Calculated properties

When the Mn2CoGa(101) surface [P4/mmm] is calculated with r2SCAN, the work function is 4.2 eV.
When CoTi7N8 [Fm-3m] (double counting: fixed, bands: pbesol, kelvin: 600) is calculated with PBEsol+DMFT at 600 K with a fixed double counting, the minimum of the magnetic-ion character at the VBM and at the CBM (DMFT, 0 if gapless or if the gap is set by a wide band) is 0.00 %.